Simulation summary

| Formula | Space group | System | Method | Energy relative to the unstrained cell [meV/atom] | Mean in-plane stress, positive in tension [GPa] |
|---|---|---|---|---|---|
| Cr2WMoN4 | P3m1, #156 | +2.4% (0001) biaxial strain | PET-OMAD-S (machine-learned potential) | 19.70 | 14.21 |